DFT results

| Crystal | System | Functional | Remark | Change in energy of the proposed path's highest point on going from the clean to the covered surface, both measured from the gas [eV] |
|---|---|---|---|---|
| reaction Al(C2H5)3* → Al(C2H5)2* + C2H5* on Al-terminated θ-CuAl2(001) precovered with 1.1 iPr-amd per nm² | 1.83 nm² cell, iPr-amd: N,N'-diisopropylacetamidinate | optB88-vdW//rev-vdW-DF2 | the same calculation in rev-vdW-DF2 missed its lab check on clean surfaces' barriers; no saddle was found on the path; the clean surface's cell may differ in width | -0.21 |
| the reaction Ir(CH2CHCH2)3* → Ir(CH2CHCH2)2* + CH2CHCH2* on Ir(111) precovered with 5.6 CO per nm² | 1.61 nm² cell | optB88-vdW//rev-vdW-DF2 | the same calculation in rev-vdW-DF2 missed its lab check on clean surfaces' barriers; the barrier may be too high, as the path starts above the reactants' lowest state; no saddle was found on the path; it binds differently on the clean surface; the clean surface's value is doubtful | 0.38 |
| the reaction TaBr5* → TaBr4* + Br* on Al-terminated Al3Ta(110) precovered with 7.2 CH3 per nm² | 1.4 nm² cell | rev-vdW-DF2 | this method missed its lab check on clean surfaces' barriers; the layer has a lower arrangement that the search missed; the layer rearranges into a lower form than its reference; no saddle was found on the path; it binds differently on the clean surface | 2.49 |